First-principles data

gaseous C2H3 (name: vinyl radical) was studied in PBE0-D3(BJ)//ωB97X-D3(BJ) (remark: not checked against measurements), where its vertical ionization energy equals 9.67 eV, its vertical electron affinity equals 0.01 eV and its anion vertical detachment energy equals 1.03 eV.
an O vacancy with added H near the interface of amorphous SiO2 on amorphous InGaZnO4 (model 2) (0.5 Å into the amorphous InGaZnO4 from interface 1) was studied in HSE06 (remark: one site in one model; includes a wider rearrangement of the stack; a lower structure may be missing; not checked against measurements), where its binding energy (positive if bound) relative to interstitial H 5.0 Å into the amorphous SiO2 (Fermi level at the CBM of amorphous InGaZnO4) equals 1.04 eV.
Within scalar-relativistic MP2, an isolated neutral C–Al atom pair (head-on approach along the lowest potential curve found, at the stated c.m. energy) (remark: not checked against measurements) is found to have a distance of closest approach (at 1000 eV) of 0.2806 Å and a distance of closest approach (at 3000 eV) of 0.1537 Å.
Within r²SCAN+rVV10, a C atom (bonded to 3 H and Si; one of 2 alike) of intact adsorbed SiMe2Cl2 on Ru(0001), with a quarter layer of O in hcp hollows (2×2) (coverage 0.99 per nm²) (remark: at best metastable, as a reacted form is lower) is found to have a bond length C-H of 1.09 Å, a bond length C-Si of 1.84 Å and a height above the adsorbate-free surface's top heavy atom of 2.7 Å.
An In atom (neighbours O at 2.10, 2.12, 2.14, 2.16, 2.20 and 2.49 Å; nearest metal Ga at 3.34 Å; 2.63 Å from the defect) at interstitial H (charge +1; as a hydroxyl; nearest metals Zn at 2.4 Å, Zn at 2.5 Å, In at 2.6 Å, In at 2.8 Å and Ga at 3.3 Å) in a-InGaZnO4 model prepared by cooling at 3 K/ps was studied in LAK on r²SCAN geometries (remark: such values missed their lab check, which had only other elements; a learned potential made the glass), where its quadrupole coupling C_Q of ¹¹⁵In equals 257 MHz and its field-gradient asymmetry η equals 0.41.
Within transition-state theory on r²SCAN-D4//PBE0-D3(BJ), the gas-phase reaction TaCl5 + H2 → TaHCl4 + HCl (remark: not checked against measurements; the saddle lies below the separated products) is found to have a log10 of the rate per molecule in s⁻¹ under 100 Pa of the co-reactant (200 °C) of -8.0, a log10 of the rate per molecule in s⁻¹ under 100 Pa of the co-reactant (300 °C) of -5.9 and a log10 of the rate per molecule in s⁻¹ under 100 Pa of the co-reactant (400 °C) of -4.4.
gaseous [(LiBr)2]⁺ (doublet, cation of: lithium bromide dimer) was studied in ωB97X-D3(BJ), where its zero-point energy equals 0.095 eV.
Within B3LYP-D4/C-PCM with 12 explicit outer waters, the uncharged aqueous species [Ti(C6H11NO4)(OH)2] (octahedral, singlet, ligand bound by 1 alcohol O, 1 alcohol OH, 1 amine N and 1 carboxyl O, protonated at coordinated alcohol O; ligand, in any protonation state: bicinate) is found to have a number of hydrogen bonds accepted from the outer waters of 6.
Within r²SCAN, an O atom (neighbours Zn at 1.94 Å (which has 4 O), In at 2.16 Å (7 O), In at 2.20 Å (6 O), In at 2.20 Å (7 O); 3.12 Å from the defect) at an O vacancy holding one H (charge +1; as H on metal; the missing O was bonded to 2 In, 1 Ga and 1 Zn; nearest metals Zn at 1.8 Å, In at 2.0 Å, In at 2.1 Å, Ga at 2.8 Å and Ga at 3.5 Å) in amorphous oxide with a metal composition of In:Ga:Zn = 3:1:2 (remark: not checked against measurements; a learned potential made the glass; without the cell's charged background, about 0.2 eV higher per unit of positive charge; with the core hole its sign may differ) is found to have an initial-state O 1s binding-energy shift (relative to its element's mean in the defect-free film) of -0.32 eV and an initial-state O 1s binding-energy shift (relative to the same atom without the defect) of -0.38 eV.
Within r²SCAN ΔSCF, an In atom (with a share of the trapped electrons; neighbours O at 2.11, 2.14, 2.28 and 2.57 Å; nearest metal In at 2.87 Å; 2.08 Å from the defect) at an O vacancy (charge 0; the missing O was bonded to 2 In and 2 Ga; nearest metals In at 2.1 Å, In at 2.1 Å, Ga at 2.1 Å, Ga at 2.4 Å and In at 3.5 Å) in amorphous oxide with a metal composition of In:Ga:Zn = 3:2:1 (remark: not checked against measurements; a learned potential made the glass) is found to have a core-level In 3d binding-energy shift (relative to its element's mean in the defect-free film) of -0.45 eV.
Within ωB97M(2) with measured sublimation enthalpies, the reaction Mo(PF3)6(g) + 18 chd(g) → Mo(s) + 18 C6H6(g) + 6 PH3(g) + 18 HF(g) (chd: 1,3-cyclohexadiene) (remark: the same calculation in ωB97M-V missed its lab check) is found to have a reaction enthalpy at 298 K of 6.93 eV.
Within RPBE on r²SCAN geometries, dissolved Hf in Ir [Fm-3m] (remark: the same calculation in r2SCAN missed its lab check on differences between solutes) is found to have an equilibrium activation energy of diffusion by vacancies, from its most stable site of 3.80 eV.